At the GFN1-xTB (tight binding) level, titanium dioxide-II in Pbcn, no. 60 (under biaxial strain of -1% in the (100) plane) (remark: doubtful) shows an electron band mass of 3.96 m_e. Experiment gives unstrained TiO2 (anatase, I41/amd) an electron mass of 1 m_e (approximate).